compound  space group  case  method  result
MgHfTa₂O₈  P2  point defect Liᵢ×, calculated in a cell of 24 atoms  HSEsol  calculated widest gap near the Fermi level 5.043 eV; calculated gap between filled and empty levels 0.000 eV
MoSeTe  C2/m  -  GLLB-SC  hole mass (harmonic mean over directions) 1.629 m_e
MAX-phase Ti₂AlN (112̄0)  -  7.4 Å thick layer  PBE  density of states within about 0.2 eV of the Fermi level 0.625 states/eV per atom
LuNi₂Ge₂  I4/mmm  -  MACE-MPA-0 (machine-learned potential)  volume 15.8 Å³/atom